{"formula": "Cd4TeSeS2", "sg": "I-4", "xc": "r2SCAN+rVV10", "shear modulus G [GPa]": 15, "Young modulus [GPa]": 41}